Simulation summary

crystal  symmetry  functional  vibrational free energy at 50 K [meV atom⁻¹]  vibrational free energy at 100 K [meV atom⁻¹]  vibrational free energy at 200 K [meV atom⁻¹]  vibrational free energy at 298 K [meV atom⁻¹]  vibrational free energy at 600 K [meV atom⁻¹]  vibrational free energy at 1000 K [meV atom⁻¹]
YBO₂Te  Cmc2₁  DFT-r2SCAN  82  79  66  44  -55  -238